Computed values

formula; system; theory; remark; Al 2p3/2 relative binding energy (substrate line set to zero) [eV]
clean α-Al2O3(0001) surface; "surface Al atom (bonded to 3 O, and to N of the adsorbate; 0.4 Å above the adsorbate-free surface's top heavy atom) beside intact adsorbed benzotriazole, adsorbate coverage of 0.73 per nm²"; PBEsol ΔSCF on r2SCAN+rVV10 geometries; its lab check passed, but had no case like this; -0.27